First-principles data

- (H3O)FeO(AsF6)2 in Pnma, no. 62: r2SCAN+U+rVV10 shear modulus G 18 GPa, modulus of elasticity 44 GPa
- ZrMnFe in P3m1: r2SCAN shear modulus G 72 GPa, modulus of elasticity 171 GPa
- NaTi3N4 in R-3m: r2SCAN shear modulus G 127 GPa, modulus of elasticity 310 GPa
- LiMn2O4 in Imma: r2SCAN+U shear modulus G 67 GPa, modulus of elasticity 171 GPa [measured: LiMn2O4 (phase not stated): Young's modulus = 95.73 GPa (polycrystal, highly (111)-oriented wafer)]
- MnIrGa2 in I4/mmm, no. 139: PBEsol shear modulus G 61 GPa, modulus of elasticity 165 GPa
- Zr3MnC in P4/nmm, no. 129: r2SCAN shear modulus G 71 GPa, modulus of elasticity 178 GPa
- Ba4TiTa3O12 in Im-3m, no. 229: r2SCAN shear modulus G 104 GPa, modulus of elasticity 258 GPa
- Sc6Hf2H15 in Imm2: r2SCAN shear modulus G 73 GPa, modulus of elasticity 179 GPa
- B2O3 (diboron trioxide) in I2_13, no. 199: r2SCAN+rVV10 shear modulus G 1 GPa, modulus of elasticity 1 GPa [measured: B2O3 (amorphous, glass): shear modulus = 6.7 GPa (ultrasonic), Young's modulus = 17.4 GPa (ultrasonic)]
- NiGeO3 in R-3: r2SCAN+U shear modulus G 106 GPa, modulus of elasticity 273 GPa
- Mo4Fe4GeSi3 in Pm, no. 6: r2SCAN shear modulus G 92 GPa, modulus of elasticity 240 GPa
- NiTi2N3 in C2/m, no. 12: r2SCAN shear modulus G 64 GPa, modulus of elasticity 175 GPa